Cs4CdIn2Cl12 (space group R-3m), on the lattice of Cs4CdBi2Cl12 / MS0 / CBM effective mass 0.40 m_e
Cd4S2SeTe (space group P-4m2) / hybrid DFT (HSE06) / theoretical band gap Eg 1.38 eV
PbWO3 (space group Cmmm) / SevenNet-0 (machine-learned potential) / elastic Debye temperature θD 207.1 K
Co5Al2 (space group R-3m) / SevenNet-0 (machine-learned potential) (remark: without LO-TO splitting) / maximum zone-center phonon frequency (no LO-TO splitting) 405 1/cm